Computed values

hexagonal SrAg₄Zn (P-6m2, no. 187) was studied in LDA, where its ΔEf equals -0.19 eV/atom.

monoclinic Cu₂CdSiO₂Te₂ (C2, no. 5) was studied in LAK (remark: doubtful: it includes the strain energy of another functional's geometry), where its ΔEf equals -0.88 eV/atom.